DFT results

Q: What does PET-OMAD-S (machine-learned potential) give for Ir2GaB2 (I4/mmm)?
A: The formation energy is -0.3 eV atom⁻¹.